r2SCAN meta-GGA run on monoclinic IGZO (P2/m), native O interstitial next to an Al-on-Ga substitution (Oᵢ–Al(Ga)), Ga and Zn ordered in rows, charge +1, C1 but nearly Cs symmetry, atom: the defect's Al, with 5 O as neighbours (remark: a nearby empty level may soften the modes too much) finished: largest wavenumber from the one-atom partial Hessian (rest of the lattice frozen) = 497 cm^-1, Einstein wavenumber along the intermediate principal axis (all other atoms fixed) = 490 cm^-1, single-atom vibrational frequency in the softest direction with all other atoms frozen = 454 cm^-1
r2SCAN+rVV10 run on SF₆ on the clean, siloxane-closed (0001) surface of α-quartz SiO₂, non-dissociative adsorption, θ = 0.70 nm⁻² (remark: not checked against measurements) finished: adsorption energy (negative if bound) = -0.24 eV
GGA-PBEsol run on Ag_6 on bare Si(100)-p(2×2) with tilted (buckled) dimers, lowest-energy structure found, unreacted with the surface (remark: the same calculation in r2SCAN+rVV10 missed its lab check) finished: E_form per atom (vs. bulk metal) = 0.17 eV, cluster binding energy per atom with respect to atoms in vacuum (> 0 if bound) = 2.92 eV, splitting energy into 4-atom + 2-atom adsorbed clusters = 0.64 eV, splitting energy into 3-atom + 3-atom adsorbed clusters = 1.16 eV
r2SCAN meta-GGA run on chlorine as an impurity at the asymmetrical 70° (10 -6 -4 1)//(8 -6 -2 -9) boundary in h.c.p. ruthenium, lowest-energy structure located, 1.99 solutes per nm² (remark: the solute changed the boundary's structure) finished: smallest distance between an chlorine atom and any ruthenium atom = 2.27 Å, mean QTAIM charge of the Cl solute atoms = -0.52 e, ⟨V_Voronoi⟩ of solute Cl = 16.9 Å3